Calculations on Li7N2F (Cmmm) with r2SCANh yield a formation energy per atom of -0.83 eV/atom.

With r2SCAN+rVV10, we obtain for NiFeO2(OH)2 (P1) a formation energy per atom of -1.24 eV/atom.